DFT results

With SevenNet-l3i5+D3(BJ) (machine-learned potential), we obtain for Ga2TeSe (P-6m2) (P-6m2 order with 5% unlike pairs) a formation enthalpy of -0.4 eV/atom.
Calculations on Zn$_2$RbBO$_3$F$_2$ (R32) with SevenNet-l3i5 (machine-learned potential) yield a formation enthalpy of -2.2 eV/atom.
With vdW-DF-cx, we obtain for TiGeO$_4$ (Cmmm) (remark: doubtful: it includes the strain energy of another functional's geometry) a formation enthalpy of -2.5 eV/atom.
Calculations on zinc silicon nitride (ZnSiN$_2$) (P$\bar{6}$m2) with PBE+D3 (remark: doubtful: it includes the strain energy of another functional's geometry) yield a formation enthalpy of 0.4 eV/atom.
Calculations on Co$_6$HfGe$_6$ (P6/mmm) with r²SCAN (remark: doubtful: it includes the strain energy of another functional's geometry) yield a formation enthalpy of -0.2 eV/atom.
Calculations on Cu$_6$MgO$_7$ (C2/m) with PBEsol yield a formation enthalpy of -0.8 eV/atom.
With PBE, we obtain for NiCu3Al8 (C2) a formation enthalpy of -0.2 eV/atom.
Calculations on ErNbO4 (erbium niobate) (I-4m2) with PBEsol yield a formation enthalpy of -3.0 eV/atom.
With PBEsol, we obtain for CTiO$_4$ (F$\bar{4}$3m) a formation enthalpy of -2.1 eV/atom.
With PET-OMat-S+D3(BJ) (machine-learned potential), we obtain for MgSiN2 (P3m1) a formation enthalpy of -1.0 eV/atom.
Calculations on WTaS$_2$Se$_2$ (P3m1) with AM05 (remark: doubtful: it includes the strain energy of another functional's geometry) yield a formation enthalpy of -0.8 eV/atom.
Calculations on a freestanding sheet of MoNbS$_4$ with PET-MAD-S 1.6 (machine-learned potential) yield a formation enthalpy of -1.1 eV/atom.
With LDA, we obtain for ordered In$_{0.75}$Ga$_{0.25}$Se (Pm) (remark: doubtful: it includes the strain energy of another functional's geometry) a formation enthalpy of -0.5 eV/atom.
Calculations on AlSbO4 (P3121) with PBE yield a formation enthalpy of -1.8 eV/atom.
With r²SCAN, we obtain for AlB$_2$Sb$_3$ (P$\bar{6}$m2) (remark: doubtful: it includes the strain energy of another functional's geometry) a formation enthalpy of 0.5 eV/atom.
With MACE-MPA-0 (machine-learned potential), we obtain for ordered AuIn$_{1.25}$Ga$_{0.75}$ (P$\bar{4}$3m) a formation enthalpy of -0.2 eV/atom.
With PBEsol, we obtain for CaCuOS (Pmmm) a formation enthalpy of -1.3 eV/atom.
With WC, we obtain for TaTeF$_2$ (P4/mmm) a formation enthalpy of -1.7 eV/atom.
Calculations on Th2Ge (I4/mcm) with r2SCAN+SOC yield a formation enthalpy of -0.6 eV/atom.
Calculations on ZrSiCSn (Pmn2$_1$) with r²SCAN (remark: doubtful: it includes the strain energy of another functional's geometry) yield a formation enthalpy of 0.1 eV/atom.
With SevenNet-0 (machine-learned potential), we obtain for CdBaSi$_2$ (Amm2) (remark: doubtful: it relaxed to a cell whose proportions differ from the given one's by over 8%) a formation enthalpy of -0.2 eV/atom.
With MACE-MPA-0 (machine-learned potential), we obtain for Cu$_2$Mg$_3$O$_5$ (R$\bar{3}$m) a formation enthalpy of -1.9 eV/atom.
With PBE, we obtain for ordered W$_{0.5}$Mo$_{0.5}$N (P$\bar{3}$m1) (remark: doubtful: it includes the strain energy of another functional's geometry) a formation enthalpy of -0.3 eV/atom.
Calculations on caesium hafnium chloride (Cs$_2$HfCl$_6$) (Fm$\bar{3}$m) with r²SCAN yield a formation enthalpy of -2.3 eV/atom.